First-principles data

B1 Se1 V1 [R-3m, #166] (at the lattice parameters of NbBSe) was studied in PBEsol+DMFT, where its largest lasting moment of a d shell in the paramagnet equals 0.127 μB, its largest instantaneous moment of a d shell equals 1.806 μB and its mass enhancement of the quasiparticles equals 1.206.